formula, case, theory, d(Si–As) at the TS (bond formed) [Å], d(H–As) at the TS (bond formed) [Å], TS bond length of the Si–H bond that is cleaved [Å], lower limit of the transition-state imaginary frequency [cm^-1]
clean (2×2)-reconstructed InAs(111)B surface, "reaction SiH4(g) → SiH3* + H* (dissociative adsorption) at two atoms of one trimer (bare As and bare As), 1.92 nm² surface cell", r2SCAN+rVV10, 2.43, 1.78, 1.98, 266